According to DFT-PBEsol, the point defect In_Si (site 2 of 2) in MgBeSi2As4 in I-4 (1 in every 10 substituted) has a substitution energy of 0.38 eV. At the r2SCAN+rVV10 level, Au substituting for Co in TaCoNiSi3 in R3m (1 in 4) shows a substitution energy of 2.58 eV.